DFT results

Ga3AlSb3As (No. 8)
functional: DFT (PBEsol)
atomic volume: 27.2 A^3/atom

Ga3InSb4 (No. 115)
functional: DFT (PBEsol)
remark: doubtful
density: 5.596 g/cm^3